DFT results

Task: estimate the HSE06 hybrid DFT result for Na2AlNiO4 (space group P2/m) (under 2 GPa) (remark: not the ground state).
Answer: calculated band gap 1.41 eV

Task: estimate the r2SCAN meta-GGA result for Y2Co4Si3P (space group P4mm) (FM).
Answer: net moment 0.14 μB/atom

Q: What does DFT-LDA give for delafossite silver aluminate (space group R-3m)?
A: The mean electron mass is 0.51 m_e.

Q: What does DFT (PBEsol) give for MnCo2Zn3 (space group Cmmm) (+1% equibiaxial strain in (001))?
A: The lattice constant a is 3.654 Å, the lattice constant b is 10.95 Å, the lattice constant c is 3.615 Å, the density is 8.472 g/cm³, the mean distance to the nearest neighbour is 2.549 Å and the shortest distance from Co to its first shell of neighbours is 2.549 Å.

Task: estimate the WC result for SrScAgTe3 (space group C2/m).
Answer: calculated smallest direct gap 0.403 eV

When CuAl (C2/m) is measured, the formation enthalpy is -9.5 kcal/mol (298 K).
Q: What does r2SCAN meta-GGA give for CuAl (space group Pm-3m)?
A: The energy of formation is -0.17 eV/atom.

Q: What does DFT-LDA give for Mo3S4Se2 (space group Cm) (under 6 GPa)?
A: The calculated smallest direct gap is 0.925 eV.

Task: estimate the DFT (PBEsol) result for Sr2ZrO2Se2 (space group I4/mmm).
Answer: energy of formation -2.59 eV/atom

Task: estimate the MGGAC result for carbon dioxide (space group P42/mnm).
Answer: calculated smallest direct gap 8.233 eV

Task: estimate the SevenNet-0 (machine-learned potential) result for LaCdPSe (space group R-3m) (lattice parameters set to LaCdPS values).
Answer: elastic constant C44 28.59 GPa, Poisson's ratio (Hill average) 0.371, longitudinal speed of sound in a polycrystal 4.082 km/s, transverse speed of sound in a polycrystal 1.848 km/s and elastic Debye temperature 212.3 K

Q: What does DFT-LDA give for PtSi2 (space group C2/m) (remark: doubtful: it includes the strain energy of another functional's geometry)?
A: The energy of formation is -0.39 eV/atom.

Q: What does r2SCAN-L give for Ba3Sc2Cr2As2O5 (space group I4/mmm) (-3% equibiaxial strain in (100))?
A: The net moment is 0.00 μB/atom.

Q: What does PET-MAD-S 1.6 (machine-learned potential) give for Tl2CdZnF6 (space group Fm-3m)?
A: The longitudinal speed of sound in a polycrystal is 3.803 km/s, the transverse speed of sound in a polycrystal is 1.789 km/s and the elastic Debye temperature is 240.9 K.

Task: estimate the SCAN+rVV10 result for HfFeSb (space group P63mc).
Answer: net moment 0.40 μB/atom

Q: What does DFT (PBEsol) give for Al2ZrO5 (space group Cmcm)?
A: The calculated band gap is 4.77 eV.

Task: estimate the HSE06 hybrid DFT result for BaLaMn2S5 (space group P4/mmm) (-0.75% equibiaxial strain in (001)).
Answer: net moment 1.00 μB/atom

Task: estimate the mBEEF result for yttrium disilicide (space group P6/mmm) (uniaxially strained by +2% along [0001]).
Answer: density of states within about 0.2 eV of the Fermi level 0.523 states/eV per atom, mean Fermi velocity 7.245 10⁵ m/s and uniaxial stress, positive in tension 2.078 GPa

Q: What does PET-OMat-S (machine-learned potential) give for MgGa3 (space group Pm-3m)?
A: The volume is 18.9 Å³/atom.

Q: What does vdW-DF-C09 give for Mn2Rh3As (space group P-3m1)?
A: The density of states within about 0.2 eV of the Fermi level is 0.696 states/eV per atom, the spin polarisation near the Fermi level is -3.36 % and the largest spin moment on one atom is 3.680 μB.

Q: What does DFT-LDA give for Fe2NiB2 (space group P4/mbm) (remark: doubtful)?
A: The transverse speed of sound in a polycrystal is 4.158 km/s and the elastic Debye temperature is 693.8 K.

When GaAs (F-43m) is measured, the formation enthalpy is -71 kJ/mol, or -0.368 eV/atom (298 K).
Task: estimate the HSE06 hybrid DFT result for gallium arsenide (space group P2/m) (remark: doubtful: it includes the strain energy of another functional's geometry).
Answer: energy of formation 0.24 eV/atom

Task: estimate the r2SCAN meta-GGA result for Cu3AuIn5Sn3 (space group Cm).
Answer: volume 22.0 Å³/atom

Q: What does DFT (PBEsol) give for MoRh (space group Cmmm)?
A: The density of states within about 0.2 eV of the Fermi level is 0.906 states/eV per atom and the mean Fermi velocity is 3.485 10⁵ m/s.

Q: What does HSE06@PBE give for indium fluoride (space group R-3c) (lattice parameters set to IrF3 values)?
A: The calculated band gap is 6.61 eV.